{"compound": "La₂Cu₃Ga₅", "space_group": "P4̄m2", "method": "r²SCAN", "V/N [Å³ per atom]": 18.8}
{"compound": "NaPaOSe2", "space_group": "Cmcm", "method": "r²SCAN", "V/N [Å³ per atom]": 22.8}
{"compound": "ScCrP", "space_group": "P6̄2m", "method": "r²SCAN", "average Sc Bader charge [e]": 1.51, "average Cr Bader charge [e]": 0.37, "average P Bader charge [e]": -1.88}
{"compound": "TbCuIn", "space_group": "P6̄2m", "method": "r²SCAN", "V/N [Å³ per atom]": 20.9}
{"compound": "Bi2ZnRhO6", "space_group": "R3", "method": "r²SCAN", "principal EFG component Vzz at the Zn site [×10²¹ V/m²]": 2.80, "asymmetry parameter of the electric field gradient at Zn": 0.00, "magnitude of the Zn quadrupole coupling constant [MHz]": 8.26, "highest nuclear quadrupole resonance frequency of zinc [MHz]": 2.48, "principal EFG component Vzz at the Rh site [×10²¹ V/m²]": -1.34, "asymmetry parameter of the electric field gradient at Rh": 0.00}
{"compound": "ScMo4", "space_group": "I4/m", "method": "r²SCAN", "C_abs/V of a small sphere in water (400–700 nm) [μm²/μm³]": 9.3, "C_abs/V of a small sphere in water (700–1350 nm) [μm²/μm³]": 3.5}
{"compound": "Ti₂Pd₂Pt₅", "space_group": "C2/m", "method": "r²SCAN", "ε″ (interband, 3 eV)": 25, "ε″ (interband, 5 eV)": 6.9}
{"compound": "BaAu4Zn6", "space_group": "P-6m2", "method": "r²SCAN", "remark": "metallic, and in good metals electrons carry most of the heat", "bulk/shear modulus ratio": 4.73, "longitudinal speed of sound [km/s]": 3.28, "transverse sound velocity [km/s]": 1.33, "average elastic wave velocity vm [km/s]": 1.51, "Debye temperature [K]": 169, "glass limit of κ_lat [W/(m·K)]": 0.47}
{"compound": "Na6UO6", "space_group": "R-3", "method": "r²SCAN with spin–orbit coupling", "band gap Eg including spin-orbit coupling (r2SCAN) [eV]": 2.25}
{"compound": "AgInS₂", "space_group": "Pna2₁", "method": "r²SCAN shifted to the HSE06 gap", "long-wavelength refractive index": 2.45, "high-frequency dielectric constant ε∞": 5.98, "real refractive index (589 nm)": 2.65, "double refraction at long wavelengths": 0.024, "double refraction for 589 nm light": 0.076, "direct optical absorption onset E_onset at 1 μm⁻¹ [eV]": 1.68, "lab value": "AgInS2 (chalcopyrite, I-42d): refractive index = 2.5"}
{"compound": "Rb3BiCl6", "space_group": "P21/c", "method": "r²SCAN+rVV10", "E_form [eV atom⁻¹]": -1.91}
{"compound": "ScCu₃Si₂", "space_group": "Immm", "method": "r²SCAN", "ρλ product along the least favorable axis [×10⁻¹⁶ Ω m²]": 33.6}